{"compound": "PtAgCuAl", "space_group": "Pmmm", "method": "SCAN", "mean density of states in a window of roughly ±0.2 eV centred on EF [states/eV per atom]": 0.346, "mean magnitude of the group velocity on the Fermi surface [10⁵ m/s]": 7.559}
{"compound": "Zr2TiGe2", "space_group": "P4/mbm", "system": "constrained to the Zr2TiSi2 lattice", "method": "WC", "mean density of states in a window of roughly ±0.2 eV centred on EF [states/eV per atom]": 0.996}
{"compound": "SbGaSeTe2", "space_group": "R3m", "system": "at a pressure of 2 GPa", "method": "r2SCAN+rVV10", "mean density of states in a window of roughly ±0.2 eV centred on EF [states/eV per atom]": 0.135}
{"compound": "Al4BN4P", "space_group": "R3m", "method": "vdW-DF3-opt2", "mean density of states in a window of roughly ±0.2 eV centred on EF [states/eV per atom]": 0.136}
{"compound": "TiPtAu", "space_group": "I4mm", "method": "PBEsol", "mean density of states in a window of roughly ±0.2 eV centred on EF [states/eV per atom]": 0.472, "mean magnitude of the group velocity on the Fermi surface [10⁵ m/s]": 3.981}
{"compound": "IrCu2Ni", "space_group": "I4/mmm", "method": "r2SCAN", "mean density of states in a window of roughly ±0.2 eV centred on EF [states/eV per atom]": 1.304, "mean magnitude of the group velocity on the Fermi surface [10⁵ m/s]": 2.183, "spin polarization ratio near the Fermi energy [%]": -59.90, "largest on-site spin moment [Bohr magnetons]": 0.590}
{"compound": "YMnCoGe2", "space_group": "I-4m2", "method": "LDA", "mean density of states in a window of roughly ±0.2 eV centred on EF [states/eV per atom]": 1.012, "spin polarization ratio near the Fermi energy [%]": -51.20, "largest on-site spin moment [Bohr magnetons]": 1.925, "E_MAE (easy axis > 0) [meV atom⁻¹]": -0.002, "magnetocrystalline anisotropy constant K (K > 0 for an easy axis) [MJ/m³]": -0.022, "orbital contribution to the magnetic moment of the most magnetic element [Bohr magnetons]": 0.022}
{"compound": "Ge2TeSe6", "space_group": "C2/m", "system": "under biaxial strain of +0.8% in the (010) plane", "method": "LDA", "mean density of states in a window of roughly ±0.2 eV centred on EF [states/eV per atom]": 0.170}